| compound | case | functional | remark | avg. bond length (stretching bonds) [angstrom] |
|---|---|---|---|---|
| α-cristobalite SiO2(101) with 4.9 single silanols per nm² | band of the Mo-C stretch of C bonded to Mo and O (mixed with the skeletal bend at C bonded to Mo and O; the higher in wavenumber of 2 such; one mode per cell) at the reacting site after the step Mo(CO)6 → Mo(CO)5* + CO, 1.6 nm² cell | rev-vdW-DF2 | the product may have lower forms | 1.965 |
| Si(110) with adsorbed H covering the rest of the surface | band of the antisymmetric Si-Cl stretch of Cl bonded to Si (one mode per cell) at the reacting site after the step SiH2Cl2(g) → SiHCl2* + H* (at two bonded surface atoms (bare Si and bare Si)), 1.3 nm² cell | PBEsol | the product may have lower forms | 2.064 |